formula	case	theory	remark	result
Tl-doped InGaZnO₄ (R3m, 25% of Zn sites substituted, 3.1×10²¹ cm⁻³)	crystal with Ga and Zn in separate layers, periodic array of neutral dopants, at the undoped r2SCAN lattice	r2SCAN	not checked against measurements	mean Δa/a0 (free cell) 1.339 %; lattice strain Δc/c₀ at zero stress 2.688 %; stress-free strain perpendicular to c 0.664 %; linear lattice strain per unit dopant concentration 4.37 Å³; theoretical lattice-strain contribution to the doping-induced band gap change -0.189 eV
Si-doped BP (F-43m, 6.7×10²⁰ cm⁻³, 1.56% of B sites substituted)	periodic array of neutral dopants, at the undoped r2SCAN lattice	r2SCAN	not checked against measurements	mean Δa/a0 (free cell) 0.252 %; linear lattice strain per unit dopant concentration 3.76 Å³; theoretical lattice-strain contribution to the doping-induced band gap change 0.010 eV
GaAs (F-43m) with F on 6.25% of the As sites (1.4×10²¹ cm⁻³)	periodic array of neutral dopants, at the undoped r2SCAN lattice, site symmetry mm2	r2SCAN	the host is distorted throughout the cell	mean Δa/a0 (free cell) -0.579 %; linear lattice strain per unit dopant concentration -4.21 Å³
Y-substituted InP (F-43m, In-site dopant fraction 6.25%, dopant concentration 1.2×10²¹ cm⁻³)	periodic array of neutral dopants, at the undoped r2SCAN+rVV10 lattice	r2SCAN	not checked against measurements	mean Δa/a0 (free cell) 0.448 %; linear lattice strain per unit dopant concentration 3.65 Å³; theoretical lattice-strain contribution to the doping-induced band gap change -0.078 eV
cubic ZnS (F-43m) doped with Al on 1.56% of the Zn sites (4.0×10²⁰ cm⁻³)	periodic array of neutral dopants, at the undoped r2SCAN lattice	r2SCAN	not checked against measurements	mean Δa/a0 (free cell) 0.152 %; linear lattice strain per unit dopant concentration 3.81 Å³; theoretical lattice-strain contribution to the doping-induced band gap change -0.021 eV
GaAlAs₂ (P-4m2) with a substitutional Mg concentration of 6.8×10²⁰/cm³ (6.25% of Al lattice sites)	ordered alloy, periodic array of neutral dopants, at the undoped r2SCAN lattice	r2SCAN	not checked against measurements	mean Δa/a0 (free cell) 0.158 %; lattice strain Δc/c₀ at zero stress 0.217 %; stress-free strain perpendicular to c 0.129 %; linear lattice strain per unit dopant concentration 2.31 Å³; theoretical lattice-strain contribution to the doping-induced band gap change -0.017 eV
Sn-substituted diamond (Fd-3m, Sn/(Sn+C) = 3.12%, Sn content 5.5×10²¹ cm⁻³)	periodic array of neutral dopants, at the undoped r2SCAN lattice	r2SCAN	-	mean Δa/a0 (free cell) 3.266 %; linear lattice strain per unit dopant concentration 5.89 Å³
MgZnO₂ (Pmc2₁) with Hf replacing 3.12% of the Mg atoms, a dopant density of 6.6×10²⁰ cm⁻³	ordered alloy, periodic array of neutral dopants, at the undoped r2SCAN lattice	r2SCAN	not checked against measurements	mean Δa/a0 (free cell) 0.356 %; lattice strain along a if the cell were freed 0.459 %; b-axis strain for a fully relaxed cell 0.358 %; lattice strain Δc/c₀ at zero stress 0.250 %; linear lattice strain per unit dopant concentration 5.38 Å³; theoretical lattice-strain contribution to the doping-induced band gap change -0.030 eV